DFT results

## +0%-strained AlN/GaN heterojunction with a 14 ML barrier, a top contact of NbN and In incorporated in channel plane 2
LDA results
remark: planes in order from the GaN
sheet density: 43.4 10¹²/cm²
mean barrier height: 1.71 eV
least buckling of a nitride plane: 0.53 Å
depth of the electron gas: 3.33 Å
subband splitting: 0.889 eV

## TiN-gated GaN with a 9-monolayer nitride barrier (layer sequence 7×Al, 2×Ga) and In in channel monolayer 3 at strain ε = −1%
LDA results
remark: planes in order from the GaN
sheet density: 12.3 10¹²/cm²
mean barrier height: 2.02 eV
least buckling of a nitride plane: 0.57 Å
depth of the electron gas: 5.58 Å
subband splitting: 1.05 eV